First-principles data

We ran r²SCAN molecular dynamics on the recoil ejection of OSiCl3 from the surface of α-quartz SiO₂(0001) with 9.7 geminal silanol groups per nm², after substitution of Cl for OH at 9.7 per nm² (T = 0 K, supercell area 1.44 nm², one trajectory following a 21.11 eV outward normal recoil of the whole OSiCl₃ species, with its O atom 2.95 Å deeper than the topmost atom and 1 O–Si bond to the surface) and found that its perpendicular kinetic energy E_⊥ of OSiCl₃ at 9.9 fs is 19.34 eV, its perpendicular kinetic energy E_⊥ of OSiCl₃ at 20.25 fs is 16.62 eV, its perpendicular kinetic energy E_⊥ of OSiCl₃ at 32.58 fs is 12.98 eV, its perpendicular kinetic energy E_⊥ of OSiCl₃ at 45.79 fs is 9.43 eV, its perpendicular kinetic energy E_⊥ of OSiCl₃ at 63.01 fs is 5.21 eV and its perpendicular kinetic energy E_⊥ of OSiCl₃ at 82.93 fs is 4.49 eV.